First-principles data

Calculations on a surface Co atom (bonded to 9 Co, and to Al of the adsorbate; level with the adsorbate-free surface's top heavy atom; one of 3 alike) beside reacted AlMe2Cl (split into CH3Al (on Co), CH3 (on Co) and Cl (on Co)) on pristine cobalt (0001) substrate (coverage 1.19 per nm²) with r²SCAN on r²SCAN+rVV10 geometries (remark: other products may be lower) yield a Bader charge of Co (ground state) of -0.40 e, a Bader charge of Co (with the core hole, counting its charge) of -0.39 e, a local spin moment of Co (ground state) of 1.70 μB and a local spin moment of Co (with the core hole) of 0.39 μB.
Calculations on 2H-WS2 (P63/mmc) with Ta on 3.12% of the W sites (5.7×10²⁰ cm⁻³) (bulk layered crystal, periodic array of neutral dopants, at the undoped r2SCAN+rVV10 lattice, no spin-orbit coupling) with r²SCAN on r²SCAN+rVV10 geometries (remark: not checked against measurements) yield a Fermi level below the valence band edge of 0.325 eV and a Fermi level below the conduction band edge of 1.439 eV.
With r²SCAN+rVV10, we obtain for AlCl3/IrO2(110), clean surface (coverage 0.83 per nm², intact) (remark: this method missed its lab check; partly dissociated, with a bond stretched by over 18%; the thin slab distorts) an adsorption energy (against half a free Al2Cl6 molecule) of -3.55 eV.
Calculations on a free-standing 2.26 nm thick (110) film of CuAl2 in I4/mcm (21 atomic layers, both faces Al-terminated and cut 1.35 Å above the next Al layer, 300 K, current along [1-1-1]) with r2SCAN (remark: not checked against measurements) yield a ballistic conductance per width (Fermi level shifted by -0.2 eV) of 21.8 G₀/nm, a ballistic conductance per width (Fermi level shifted by -0.1 eV) of 21.6 G₀/nm, a ballistic conductance per width (Fermi level shifted by +0.1 eV) of 22.1 G₀/nm and a ballistic conductance per width (Fermi level shifted by +0.2 eV) of 21.3 G₀/nm.
With transition-state theory on r²SCAN+rVV10, we obtain for the reaction AsH2C(CH3)3(g) → AsHC(CH3)3* + H* (dissociative adsorption) at the two atoms of one dimer (bare Ge and bare Ge) on otherwise H-covered Si(001)-2×1 (2.36 nm² cell) (remark: this method missed its lab check on barriers) a log10 of the rate constant of crossing the barrier in s⁻¹ (from the adsorbed state, 400 °C) of 8.6, a log10 of the rate constant of crossing the barrier in s⁻¹ (from the adsorbed state, 600 °C) of 9.6, a log10 of the rate constant of crossing the barrier in s⁻¹ (from the adsorbed state, 800 °C) of 10.2 and a log10 of the rate constant of crossing the barrier in s⁻¹ (from the adsorbed state, 1000 °C) of 10.6.
With r2SCAN, we obtain for a Ga atom (bonded to 4 O; 2.57 Å from the defect) at an O vacancy holding one H (charge -1; as H on metal; the missing O was bonded to 1 In and 2 Ga; nearest metals Ga at 1.6 Å, In at 2.3 Å, Ga at 2.6 Å, Zn at 3.5 Å and Ga at 3.5 Å) in reduced-density amorphous InGaZnO4 (ρ = 5.53 g cm⁻³) (remark: such values missed their lab check; a learned potential made the glass; metals trap two of the electrons, and in HSE06 such forms are almost never as stable as charge +1; includes a lasting rearrangement of the glass; the sign means little, as η is near 1) a quadrupole coupling C_Q of ⁷¹Ga of -17.1 MHz and a field-gradient asymmetry η of 0.98.
With HSE06 (partly with r²SCAN force constants) + T-matrix and Boltzmann transport, we obtain for a Zn dopant on an Al site (Zn_Al) in zinc-blende AlP in F-43m (charge -1, no free-carrier scattering) (remark: the same calculation in r2SCAN missed its lab check on dopants that give free carriers; the defect's scattering is probably a little low) a threshold defect concentration (lowering the lattice thermal conductivity at 300 K by 10%) of 7e+18 cm⁻³ and a threshold defect concentration (lowering the lattice thermal conductivity at 300 K by 50%) of 1.2e+20 cm⁻³.
Calculations on the [1-100] symmetric tilt grain boundary with boundary plane (33-68) in hcp Ru with LAK + Landauer transport (remark: the same calculation in r2SCAN missed its lab check) yield a specific resistance of 0.667 fΩ m², a mean electron reflection probability of 53.6 % and a Landauer conductance per area of 0.8033 ×10¹⁵ S/m².
With transition-state theory on r²SCAN+rVV10, we obtain for the reaction MoOF4 → MoOF3* + F* (opening one of the surface's Si-O bonds) on methylated amorphous SiO2 with 2.8 Si-CH3/nm² and 1.4 OH/nm² (model of SiOCH) (1.45 nm² cell, gas at 10 Pa) (remark: this method missed its lab check on sticking probabilities; a higher saddle may lie on the way; one patch of a glass that a learned potential made; the slab may have a lower form; with estimated vibrations) a log10 of the prefactor of the reaction from the adsorbed state in s⁻¹ (250 °C) of 12.4 and a log10 of the rate constant of the reaction from the adsorbed state in s⁻¹ (250 °C) of 2.8.
With TASK, we obtain for O vacancy near the amorphous HfO2/amorphous InGa3Zn2O8 interface (5.5 Å into the amorphous HfO2 from interface 2, at a site bonded to 4 Hf) (remark: one site in one model; one charge is only metastable; the same calculation in HSE06 missed its lab check) a transition level above valence band of amorphous InGa3Zn2O8 (+1/0) of 3.13 eV.
Calculations on a wurtzite-phase AlN (0001) layer between two grounded O-terminated RuO2 (100) contacts (8 cation planes thick, rutile RuO2 strained to fit the film, single domain, planes counted from the interface that the polarization points away from) with r²SCAN+rVV10 (remark: not checked against measurements; an electrode reconstructed; an interface reacted) yield a density of states at the Fermi level in cation plane 1 of 0.0059 per eV per cation, a density of states at the Fermi level in cation plane 2 of 0.00069 per eV per cation, a density of states at the Fermi level in cation plane 3 of 9.3e-05 per eV per cation, a density of states at the Fermi level in cation plane 4 of 1.2e-05 per eV per cation, a density of states at the Fermi level in cation plane 5 of 1.2e-05 per eV per cation and a density of states at the Fermi level in cation plane 6 of 9.2e-05 per eV per cation.
Calculations on Ca+Zr co-substituted rocksalt GaN (cation-site fractions: 16.7% Ca, 16.7% Zr) (stress-free, one quasi-random Ga32Ca8Zr8N48 cell) with r²SCAN+rVV10 (remark: this method missed its lab check) yield an energy relative to the wurtzite phase of 367.3 meV per formula unit.
Calculations on the rhodium–platinum neutral-atom pair in isolation (lowest electronic state found, relative to the separate atoms) with scalar-relativistic LDA (remark: not checked against measurements) yield an interaction energy (0.9 Å apart) of 415.2 eV and an interaction energy (1 Å apart) of 249.6 eV.
With LAK on r²SCAN geometries, we obtain for a Ga atom (bonded to 6 O at 1.90 to 2.20 Å) in glassy Ga2O3 (defect-free, quenched sample 4) (remark: such values missed their lab check; a learned potential made the glass) a quadrupole coupling C_Q of ⁷¹Ga of -18.6 MHz.
Calculations on Ge–Si bond cleavage in Ge(SiH3)(OH)2-SiH3 (a cluster model of SiGe) by HF2⁻ in aqueous solution (3 further explicit waters, etchant at 1 mol/L, associative path) with ωB97M-V/SMD//B3LYP-D4 (remark: this method missed its lab check) yield an electronic energy of the reactant complex relative to the separated reactants of -48.6 kJ/mol, an electronic energy of the first transition state relative to the separated reactants (Ge-F forms) of -14.4 kJ/mol, an electronic energy of the first intermediate relative to the separated reactants (adduct) of -32.4 kJ/mol, an electronic energy of the second transition state relative to the separated reactants (Ge-Si breaks) of 65.3 kJ/mol, an electronic energy of the second intermediate relative to the separated reactants (with the bond broken and a new group on the center) of 64.1 kJ/mol and an electronic energy of the third transition state relative to the separated reactants (H transfer) of 82.9 kJ/mol.
Calculations on the C54 TiSi2(001) / 4 atomic planes of rock-salt TiN(001) / C54 TiSi2(001) junction (listed from the bottom up, matched at 5:12:5 surface cells, strained by up to 3.9%, each crystal's close-packed rows turned from the last one's by 15° then 15°, with a the shortest axis and c the longest) with PBEsol + Landauer transport (remark: the same calculation in r2SCAN missed its lab check on sharp joins of pure metals; an idealized interface; may not be converged) yield a specific resistance of 3.86 fΩ m², a mean electron reflection probability of 66.8 % and a Landauer conductance per area of 0.1733 ×10¹⁵ S/m².
Calculations on CH3F adsorbed on Co/Si-terminated CoSi(100) with optB88-vdW//rev-vdW-DF2 (remark: the same calculation in rev-vdW-DF2 missed its lab check) yield an adsorption energy (negative if bound) of -0.40 eV and a formation energy (against CH4(g), HF(g) and H2(g)) of 0.67 eV.
With rev-vdW-DF2//r²SCAN+rVV10, we obtain for B2H6 on the fully Si–H terminated Si(110) surface (coverage 0.80 per nm², intact) (remark: not checked against measurements) an adsorption energy (negative if bound) of -0.20 eV.
With r²SCAN+rVV10, we obtain for monoclinic (P21/c) ZrO2 with N on 3.12% of the anion sites and F on 3.12% of the anion sites (stress-free, Zr32O60N2F2 cell) (remark: not checked against measurements) a Hill bulk modulus of 187 GPa and a Hill shear modulus of 92 GPa.
With ωB97M-V/SMD//B3LYP-D4 with no outer waters, we obtain for the aqueous conversion of [Ta(C4H3O6)(OH)3]⁻ (distorted octahedral, singlet, ligand bound by 1 alcohol O and 2 carboxyl O, protonated at alcohol O) to [Ta(C4H3O6)(OH)3(H2O)]⁻ (octahedral, singlet, ligand bound by 1 alcohol O and 1 carboxyl O, protonated at alcohol O) (balanced by liquid water; ligand, in any protonation state: L-tartrate) (remark: not checked against measurements) a standard Gibbs energy change at 25 °C of 21.2 kJ/mol.
With r2SCAN, we obtain for an O atom (bonded to 2 Ga and 2 Zn at 1.88 to 2.23 Å) in amorphous In-Ga-Zn oxide (In:Ga:Zn = 2:1:1) (defect-free, quenched sample 1) (remark: such values missed their lab check; a learned potential made the glass) a quadrupole coupling C_Q of ¹⁷O of 1.77 MHz and a field-gradient asymmetry η of 0.59.
With HSE06, we obtain for a P dopant on a Si site (P_Si) in hafnon (HfSiO4) (net spin 0 μB at charge -1 and 1 μB at charge -2) (remark: it has rearranged away from the named sites; one charge is never the lowest (negative U); the carrier changes its orbital on the way; from an extrapolated curve; such barriers missed their lab check, and real ones can be far lower) a classical capture barrier from the configuration-coordinate curves (electron capture at charge -1) of 0.64 eV, a Marcus capture barrier (electron capture at charge -1) of 0.58 eV and a Marcus capture barrier (hole capture at charge -2) of 2.32 eV.
Calculations on gaseous TaF5(SMe2) (name: (dimethyl sulfide)pentafluorotantalum) with r²SCAN-D4//ωB97X-D3(BJ) (remark: not checked against measurements) yield a vertical ionization energy of 10.27 eV, an adiabatic ionization energy (the cation is in loosely held pieces) of 9.02 eV, an adiabatic electron affinity of 0.57 eV and an anion vertical detachment energy of 1.28 eV.
With PBEsol on HSE06 geometries, we obtain for a Sb dopant on an Al site (Sb_Al) in alpha-Al2O3 (charge -3, spin 1/2, about C1 symmetry, nucleus: Al with 6 O at 1.86 to 2.06 Å, 2.75 Å from the atom with the most spin) (remark: this charge is never the stable one) a quadrupole coupling eQVzz/h of ²⁷Al of 4.12 MHz and a net spin on the atom (in its Voronoi cell) of 0.090 electrons.
Calculations on a free-standing (112) film of 8 cation layers cut from tetragonal (P42/nmc) ZrO2 (indexed on a 3.6 × 3.6 × 5.2 Å cell, with 3 HCl taken up on each face per 37 Å² cell) with PBEsol on r²SCAN+rVV10 geometries (remark: not checked against measurements; it may have no barrier to the lower form; only metastable) yield a surface energy (mean of both faces, relative to the crystal and free HCl at 0 K) of -0.4 J/m², an energy relative to the bulk monoclinic (P21/c) phase and free HCl at 0 K of -46.6 meV per cation and an energy change from the bare film (per HCl taken up, negative if favorable) of -1.558 eV.
Calculations on a shorted capacitor of wurtzite AlN (0001) between N-ended VN(111) electrodes (8 cation planes thick, rock-salt VN strained to fit the film, abrupt single-domain model) with r²SCAN+rVV10 (remark: not checked against measurements; the electrode is strained by up to 5.6%; an electrode reconstructed) yield an out-of-plane polarization in the film's middle as a share of the bulk's of 101 %.
Calculations on the reaction N(surface) + 3 HCl(g) → 3 Cl(surface) + NH3(g) on initially clean β-Si3N4(10-10) with 4.5 N/nm² replaced by Cl (3 Cl per N) (1.32 nm² cell) with r²SCAN+rVV10 (remark: not checked against measurements; a rebuilt layer, which a real surface needn't reach) yield a mean reaction energy (from zero up to this coverage) of -4.10 eV and a mean reaction energy (from 3.0 per nm² up to this coverage) of -4.33 eV.
With r²SCAN+rVV10//rev-vdW-DF2, we obtain for the surface reaction Si2H6(ads) → 2 SiH3(ads) on Ru/Si-terminated RuSi(110) (CsCl structure) (remark: the same calculation in rev-vdW-DF2 missed its lab check; it probably has a faster way to split) an energy of the transition state relative to the gas-phase reactant of -2.06 eV.
With r²SCAN-D4/SMD//B3LYP-D4 with 12 explicit outer waters, we obtain for the formation of the [SiO(OH)3]⁻ anion by H⁺ release from aqueous [Si(OH)4] (remark: the same calculation in ωB97M-V/SMD missed its lab check; the method's mean absolute error on like measurements is 2.6 log units) a pKa at 25 °C of 6.7.
Calculations on the reaction tmeda* + O* → CH3N(CH3)CH2CHN(CH3)CH3* + OH* on Ni(111) (tmeda: tetramethylethylenediamine) with harmonic transition-state theory on rev-vdW-DF2 (remark: this method missed its lab check on barriers) yield a log10 of the forward rate constant in s⁻¹ (200 °C, per site at unit coverages) of -0.6, a log10 of the forward rate constant in s⁻¹ (300 °C, per site at unit coverages) of 1.8, a log10 of the forward rate constant in s⁻¹ (400 °C, per site at unit coverages) of 3.5 and a log10 of the backward rate constant in s⁻¹ (300 °C, per site at unit coverages) of 1.2.
With rev-vdW-DF2, we obtain for adsorbed AlCp(N(CH3)2)2 on the Al–Rh-terminated (110) surface of RhAl (remark: some starts fell apart, so it may be short-lived) a zero-point energy change on adsorption of 0.05 eV, a net Bader charge on the adsorbate of -0.12 e, a work function change on adsorption (one adsorbate per 1.77 nm²) of -1.10 eV and a highest harmonic wavenumber of the adsorbate of 3101 cm-1.
With binary-encounter-Bethe (BEB) theory on Hartree-Fock orbitals with an ωB97M-V threshold, we obtain for gaseous GaCl2(AsH3) (name: (arsine)dichlorogallium) (remark: not checked against measurements) a total electron-impact ionization cross section at 70 eV of 14.1 Å², a total electron-impact ionization cross section at 100 eV of 13.4 Å², a total electron-impact ionization cross section at 200 eV of 10.4 Å², a total electron-impact ionization cross section at 500 eV of 6.07 Å² and a total electron-impact ionization cross section at 1000 eV of 3.71 Å².